compound  symmetry  functional  result
monoclinic SrPt3Au9  C2/m, No. 12  r2SCAN  free-carrier plasma frequency 4.14 eV; RMS Fermi velocity 6.14 ×10⁵ m/s; ρλ 19.4 ×10⁻¹⁶ Ω m²; smallest intraband plasma frequency 3.61 eV; maximum plasma energy ħω_p 4.52 eV; figure of merit ρλ along the optimal transport axis 16.8 ×10⁻¹⁶ Ω m²
tetragonal Mg5RhAg  P4/mmm, No. 123  r2SCAN  free-carrier plasma frequency 6.05 eV; RMS Fermi velocity 8.91 ×10⁵ m/s; ρλ 12.7 ×10⁻¹⁶ Ω m²; smallest intraband plasma frequency 5.55 eV; maximum plasma energy ħω_p 6.28 eV; figure of merit ρλ along the optimal transport axis 11.8 ×10⁻¹⁶ Ω m²
rhombohedral Hf2Mn3Ni  R-3m, No. 166  r2SCAN  free-carrier plasma frequency 3.50 eV; RMS Fermi velocity 3.24 ×10⁵ m/s; ρλ 14.4 ×10⁻¹⁶ Ω m²; smallest intraband plasma frequency 3.34 eV; maximum plasma energy ħω_p 3.79 eV; figure of merit ρλ along the optimal transport axis 12.6 ×10⁻¹⁶ Ω m²
monoclinic Ca6Ag2P  P21/c, No. 14  r2SCAN  free-carrier plasma frequency 2.25 eV; RMS Fermi velocity 3.75 ×10⁵ m/s; ρλ 38.6 ×10⁻¹⁶ Ω m²; smallest intraband plasma frequency 2.03 eV; maximum plasma energy ħω_p 2.36 eV; figure of merit ρλ along the optimal transport axis 35.1 ×10⁻¹⁶ Ω m²
tetragonal YNiRhGe2  I-4m2, No. 119  r2SCAN  free-carrier plasma frequency 3.84 eV; RMS Fermi velocity 4.71 ×10⁵ m/s; ρλ 17.7 ×10⁻¹⁶ Ω m²; smallest intraband plasma frequency 3.26 eV; maximum plasma energy ħω_p 4.80 eV; figure of merit ρλ along the optimal transport axis 13.2 ×10⁻¹⁶ Ω m²
orthorhombic AgBiPtTe3  Pnma, No. 62  r²SCAN+rVV10  free-carrier plasma frequency 1.72 eV; RMS Fermi velocity 4.38 ×10⁵ m/s; ρλ 80.1 ×10⁻¹⁶ Ω m²; smallest intraband plasma frequency 1.24 eV; maximum plasma energy ħω_p 2.09 eV; figure of merit ρλ along the optimal transport axis 56.7 ×10⁻¹⁶ Ω m²
tetragonal Ti2FePt9  P4/mmm, No. 123  r2SCAN  free-carrier plasma frequency 2.64 eV; RMS Fermi velocity 3.24 ×10⁵ m/s; ρλ 25.6 ×10⁻¹⁶ Ω m²; smallest intraband plasma frequency 2.48 eV; maximum plasma energy ħω_p 2.71 eV; figure of merit ρλ along the optimal transport axis 24.5 ×10⁻¹⁶ Ω m²
tetragonal LaPt2AuSi  P4/nmm, No. 129  r2SCAN  free-carrier plasma frequency 4.35 eV; RMS Fermi velocity 5.57 ×10⁵ m/s; ρλ 15.3 ×10⁻¹⁶ Ω m²; smallest intraband plasma frequency 3.67 eV; maximum plasma energy ħω_p 4.65 eV; figure of merit ρλ along the optimal transport axis 12.8 ×10⁻¹⁶ Ω m²
rhombohedral Sc4RhIr2Ga  R-3m, No. 166  r2SCAN  free-carrier plasma frequency 4.30 eV; RMS Fermi velocity 5.74 ×10⁵ m/s; ρλ 15.9 ×10⁻¹⁶ Ω m²; smallest intraband plasma frequency 4.03 eV; maximum plasma energy ħω_p 4.43 eV; figure of merit ρλ along the optimal transport axis 15.2 ×10⁻¹⁶ Ω m²
tetragonal VMo2  I4/mmm, No. 139  r2SCAN  free-carrier plasma frequency 7.12 eV; RMS Fermi velocity 7.70 ×10⁵ m/s; ρλ 8.08 ×10⁻¹⁶ Ω m²; smallest intraband plasma frequency 6.89 eV; maximum plasma energy ħω_p 7.23 eV; figure of merit ρλ along the optimal transport axis 7.89 ×10⁻¹⁶ Ω m²
rhombohedral Cs5As2Br12  R-3m, No. 166  r²SCAN+rVV10  free-carrier plasma frequency 0.75 eV; RMS Fermi velocity 1.22 ×10⁵ m/s; ρλ 117 ×10⁻¹⁶ Ω m²; smallest intraband plasma frequency 0.27 eV; maximum plasma energy ħω_p 0.89 eV; figure of merit ρλ along the optimal transport axis 83.3 ×10⁻¹⁶ Ω m²
hexagonal BaPd3Sn2  P6mm, No. 183  r2SCAN  free-carrier plasma frequency 3.76 eV; RMS Fermi velocity 5.62 ×10⁵ m/s; ρλ 22.8 ×10⁻¹⁶ Ω m²; smallest intraband plasma frequency 3.03 eV; maximum plasma energy ħω_p 4.91 eV; figure of merit ρλ along the optimal transport axis 15.9 ×10⁻¹⁶ Ω m²
orthorhombic Ca2LaCu2Zn2Si4  Immm, No. 71  r2SCAN  free-carrier plasma frequency 3.06 eV; RMS Fermi velocity 4.76 ×10⁵ m/s; ρλ 28.7 ×10⁻¹⁶ Ω m²; smallest intraband plasma frequency 2.18 eV; maximum plasma energy ħω_p 3.44 eV; figure of merit ρλ along the optimal transport axis 21.8 ×10⁻¹⁶ Ω m²
ScCo2Ge  Fm-3m  r2SCAN  free-carrier plasma frequency 3.82 eV; RMS Fermi velocity 5.62 ×10⁵ m/s; ρλ 19.5 ×10⁻¹⁶ Ω m²
monoclinic CsCuCrTeSe2  P21/m, No. 11  r²SCAN+rVV10  free-carrier plasma frequency 2.12 eV; RMS Fermi velocity 4.00 ×10⁵ m/s; ρλ 49.5 ×10⁻¹⁶ Ω m²; smallest intraband plasma frequency 0.18 eV; maximum plasma energy ħω_p 3.30 eV; figure of merit ρλ along the optimal transport axis 21.9 ×10⁻¹⁶ Ω m²
Sr3Mg7Sn4  C2/m  r2SCAN  free-carrier plasma frequency 2.07 eV; RMS Fermi velocity 3.84 ×10⁵ m/s; ρλ 47.8 ×10⁻¹⁶ Ω m²; smallest intraband plasma frequency 1.73 eV; maximum plasma energy ħω_p 2.37 eV; figure of merit ρλ along the optimal transport axis 40.2 ×10⁻¹⁶ Ω m²
tetragonal La2Ag  I4/mmm, No. 139  r2SCAN  free-carrier plasma frequency 3.90 eV; RMS Fermi velocity 4.27 ×10⁵ m/s; ρλ 15.3 ×10⁻¹⁶ Ω m²; smallest intraband plasma frequency 3.26 eV; maximum plasma energy ħω_p 4.18 eV; figure of merit ρλ along the optimal transport axis 13.1 ×10⁻¹⁶ Ω m²
MnNiRhSn  F-43m  r2SCAN  free-carrier plasma frequency 6.08 eV; RMS Fermi velocity 4.84 ×10⁵ m/s; ρλ 8.62 ×10⁻¹⁶ Ω m²; transport spin polarization 62 %
tetragonal Sc5Ru4Cd  P4/mmm, No. 123  r2SCAN  free-carrier plasma frequency 5.39 eV; RMS Fermi velocity 5.85 ×10⁵ m/s; ρλ 10.5 ×10⁻¹⁶ Ω m²; smallest intraband plasma frequency 4.99 eV; maximum plasma energy ħω_p 5.58 eV; figure of merit ρλ along the optimal transport axis 9.86 ×10⁻¹⁶ Ω m²
monoclinic Ca8InSn2  C2/m, No. 12  r2SCAN  free-carrier plasma frequency 1.98 eV; RMS Fermi velocity 3.35 ×10⁵ m/s; ρλ 45.1 ×10⁻¹⁶ Ω m²; smallest intraband plasma frequency 1.51 eV; maximum plasma energy ħω_p 2.49 eV; figure of merit ρλ along the optimal transport axis 31.9 ×10⁻¹⁶ Ω m²
cubic MgAgZnAl  F-43m, No. 216  r2SCAN  free-carrier plasma frequency 7.62 eV; RMS Fermi velocity 11.3 ×10⁵ m/s; ρλ 9.96 ×10⁻¹⁶ Ω m²
hexagonal Y2Si  P-62m, No. 189  r2SCAN  free-carrier plasma frequency 2.01 eV; RMS Fermi velocity 3.41 ×10⁵ m/s; ρλ 44.3 ×10⁻¹⁶ Ω m²; smallest intraband plasma frequency 1.38 eV; maximum plasma energy ħω_p 2.88 eV; figure of merit ρλ along the optimal transport axis 21.8 ×10⁻¹⁶ Ω m²
tetragonal Y2RuAl4Ge2  I4/mmm, No. 139  r2SCAN  free-carrier plasma frequency 3.35 eV; RMS Fermi velocity 4.76 ×10⁵ m/s; ρλ 21.6 ×10⁻¹⁶ Ω m²; smallest intraband plasma frequency 2.75 eV; maximum plasma energy ħω_p 3.61 eV; figure of merit ρλ along the optimal transport axis 18.7 ×10⁻¹⁶ Ω m²
orthorhombic YMg4Ga2  Cmmm, No. 65  r2SCAN  free-carrier plasma frequency 5.23 eV; RMS Fermi velocity 7.79 ×10⁵ m/s; ρλ 14.8 ×10⁻¹⁶ Ω m²; smallest intraband plasma frequency 5.03 eV; maximum plasma energy ħω_p 5.37 eV; figure of merit ρλ along the optimal transport axis 14.1 ×10⁻¹⁶ Ω m²